DFT results

Calculations on a substitutional Ta impurity at the W site (Ta_W) in hafnium tungsten oxide HfWO5 in Cc, No. 9 (1 in 4) with mBEEF (remark: doubtful: it includes the strain energy of another functional's geometry) yield a substitution energy of -0.8 eV.

With MACE-MPA-0 (machine-learned potential), we obtain for a substitutional Ag impurity at the Pd site (Ag_Pd) (13-fold site) in intermetallic Pd2Bi in P-62m, No. 189 (1 in 18) a substitution energy of 0.5 eV.

With r2SCAN+SOC, we obtain for a substitutional Si impurity at the Ga site (Si_Ga) (3-fold site) in intermetallic SrGa6 in P4/mmm, No. 123 (1 in 24) (remark: doubtful: it includes the strain energy of another functional's geometry) a substitution energy of 0.6 eV.

Calculations on a substitutional Au impurity at the Ta site (Au_Ta) (site 2 of 2) in 4H(b)-TaSe2 (1 in 12) with r2SCAN meta-GGA (remark: doubtful: it includes the strain energy of another functional's geometry) yield a substitution energy of 4.0 eV.

With DFT (PBEsol), we obtain for a substitutional Cd impurity at the B site (Cd_B) in CsBC4N4 in C2/c, No. 15 (1 in 4) a substitution energy of 5.2 eV.

Calculations on a substitutional H impurity at the O site (H_O) (6-fold site) in barium niobium oxide BaNb4O6 in P4/mmm, No. 123 (1 in 24) with HSE06 hybrid DFT yield a substitution energy of 3.9 eV.

With PET-MAD-S 1.6 (machine-learned potential), we obtain for a substitutional Rb impurity at the Ba site (Rb_Ba) in intermetallic BaNi3Ga2 in P-1, No. 2 (1 in 4) a substitution energy of 1.6 eV.

Calculations on Y substituting for La in LaTiGe3 in P63/mmc (1 in 6) with HSE06 hybrid DFT yield a substitution energy of 0.6 eV.